| crystal | space group | case | functional | remark | result |
|---|---|---|---|---|---|
| BN | P-6m2 | sulfur on the nitrogen site (site 1 of 2), 1 in 18 | rev-vdW-DF2 | doubtful: the cell's symmetry or starting geometry may have kept it from a lower structure | lattice constant a 2.547 Å; lattice constant c 6.460 Å; mean distance from the doped site to its 3 nearest neighbours 1.701 Å; change in volume per atom 2.606 % |
| HfSiC$_{2}$ | P3m1 | (11-20) surface, 8.3 Å film | HSE03 | - | calculated band gap 1.17 eV |
| NaYS$_{2}$ | R-3m | magnesium on the sodium site, 1 in 7 | DFT-r2SCAN | - | substitution energy 1.29 eV |
| Mg$_{4}$ZnO$_{5}$ | Immm | (010) surface, 8.4 Å film | DFT-r2SCAN | - | electron affinity 1.69 eV |